{"compound": "AlSCl", "space_group": "P21/m, monoclinic", "method": "DFT-LDA", "atomic volume [Å³/atom]": 22}
{"compound": "Cs2Ag2Si3C", "space_group": "Pmm2, orthorhombic", "method": "GGA-PBEsol", "highest Γ-point phonon frequency of the simulation cell [cm-1]": 1190}
{"compound": "Ta2CoAl3", "space_group": "R-3m, rhombohedral", "system": "at 7.5 GPa", "method": "r²SCAN", "remark": "doubtful", "c-axis Drude plasma frequency [eV]": 3.711}
{"compound": "Ga2Al3P4As", "space_group": "Imm2, orthorhombic", "method": "GFN1-xTB (tight binding)", "min. optical phonon freq. at Γ (imag. as negative) [cm-1]": 65.82}